Calculated properties

When a shorted capacitor of polar (Pca21) Hf0.5Zr0.5O2 (001) between Mo(110) electrodes (8 cation planes thick, ordered alloy, bcc Mo strained to fit the film, abrupt single-domain model, polarization counted from cubic fluorite, with 1/2 O added for each outermost cation at its top interface, polarized toward the top interface, planes counted from the interface that the polarization points away from) is calculated with r2SCAN+rVV10 (remark: not checked against measurements), the DOS at the Fermi level in cation layer 7 is 0.0062 per eV per cation and the DOS at the Fermi level in cation layer 8 is 0.11 per eV per cation.